Calculated properties

Within r²SCAN+rVV10, Mo2AlNi (Cmmm) (remark: doubtful) is found to have a mean density of states in a window of roughly ±0.2 eV centred on EF of 0.561 states/eV per atom.

Within HSE06, orthorhombic NiY2Si (Amm2) (keeping the Y2IrSi lattice) is found to have a mean density of states in a window of roughly ±0.2 eV centred on EF of 0.798 states/eV per atom and a Fermi velocity averaged over the Fermi surface of 2.656 10⁵ m/s.

Within LAK, Ti2Se (P63/mmc) (-2.4% biaxial strain in the (0001) plane) is found to have a mean density of states in a window of roughly ±0.2 eV centred on EF of 0.553 states/eV per atom, a strain energy Es of 11.64 meV/atom and an average of the two in-plane principal stresses (tension taken as positive) of -4.831 GPa.

trigonal Sn2LaGe2 (P-3m1) (keeping the LaGa2Ge2 lattice) was studied in r²SCAN, where its mean density of states in a window of roughly ±0.2 eV centred on EF equals 0.561 states/eV per atom, its direction-averaged Drude plasma frequency equals 5.312 eV, its unscreened plasma energy in the basal plane equals 5.161 eV, its c-axis Drude plasma frequency equals 5.602 eV, its direction-averaged ρλ equals 12.73 10⁻¹⁶ Ω m² and its basal-plane resistivity scaling figure of merit (ρ0λ) equals 13.29 10⁻¹⁶ Ω m².

Within HISS, tetragonal Sn2Y4N (I4/mmm) (keeping the Y4Ge2N lattice) is found to have a mean density of states in a window of roughly ±0.2 eV centred on EF of 0.616 states/eV per atom.

Within GAM, CaZn2In (P4/mmm) (on the lattice of CaAu2In) is found to have a mean density of states in a window of roughly ±0.2 eV centred on EF of 0.517 states/eV per atom and a Fermi velocity averaged over the Fermi surface of 8.036 10⁵ m/s.

Within LDA, orthorhombic PdV (Pmma) (ε = +1.5% along [100], all other strain components zero) is found to have a mean density of states in a window of roughly ±0.2 eV centred on EF of 1.266 states/eV per atom and a Fermi velocity averaged over the Fermi surface of 2.695 10⁵ m/s.

orthorhombic Ir2MoTi3 (Cmmm) (biaxially strained by +1% in the (001) plane, cell otherwise fixed) was studied in HSE06, where its mean density of states in a window of roughly ±0.2 eV centred on EF equals 0.173 states/eV per atom, its strain energy Es equals 5.310 meV/atom and its average of the two in-plane principal stresses (tension taken as positive) equals 5.623 GPa.